DFT results

According to N12-SX, Ta at the W position (Ta_W) in a sheet of Ag2WSe4 (1 in 4) has a work function of 5.57 eV.

At the r²SCAN level, the hexagonal Hf2Mn3Ga(10-10) surface (P63/mmc) (12.7 Å film) shows a work function of 4.20 eV.